Calculated properties

Task: estimate the r²SCAN result for a (101) slab of KLaTe₄ in P4/nbm.
Answer: surface energy σ 0.40 J m⁻²

Q: What does r²SCAN give for a (0001) slab of RuIr₂ in P3̄m1?
A: The work function φ is 5.28 eV.

Q: What does r²SCAN give for a (310) slab of skutterudite LaRu₄Sb₁₂?
A: The surface energy σ is 1.05 J m⁻².

Task: estimate the r²SCAN+D4 result for Ta₂PtS₇ in C2/m.
Answer: formation energy -0.87 eV atom⁻¹

Task: estimate the r²SCAN+rVV10 result for AgMg₂InTe₄ in I4̄2m.
Answer: cell volume per atom 33.4 Å³ per atom

Task: estimate the r²SCAN result for Ag₂GaAlO₄ in P3̄m1.
Answer: incompressibility 167 GPa

Q: What does r²SCAN give for Y₇Zr₈IrN₁₆ in P1̄?
A: The formation energy is -1.78 eV atom⁻¹.

Task: estimate the HSEsol result for α-GeTe in R3m.
Answer: magnetic moment per atom 0.00 μ_B/atom

Q: What does r²SCAN give for a N interstitial (Nᵢ) in NiCu₁₅ in P6̄m2?
A: The binding energy (BE) of one additional N atom is -1.26 eV, the effective volume of one added nitrogen atom is 9.3 Å3 and the change in the cell's net magnetic moment due to a single nitrogen interstitial is 0.00 μ_B.

Q: What does r²SCAN give for a (150) slab of ScNbB₃ in Cmcm?
A: The surface energy σ is 3.15 J m⁻².

Task: estimate the HSE06+D3 result for Ba3PbBr4F4 in P4mm.
Answer: formation energy -2.98 eV atom⁻¹

Task: estimate the r²SCAN result for Be₃₁PdO₃₂ in P1.
Answer: cell volume per atom 7.3 Å³ per atom

Task: estimate the r²SCAN result for ThCr2Si2-type LaCo₂P₂.
Answer: incompressibility 123 GPa

Q: What does r²SCAN give for a (101̄1) slab of LaRh₃ in P6₃/mmc?
A: The surface energy σ is 1.73 J m⁻².

Q: What does derived from a search for surface states (r²SCAN) give for Ge6SiO8 in F-43m (remark: the crystal distorts in a learned potential)?
A: The fraction of the bulk semilocal band gap retained at the surface is 92 %.

Task: estimate the r²SCAN result for TiTaN in Pmn2₁.
Answer: cell volume per atom 12.7 Å³ per atom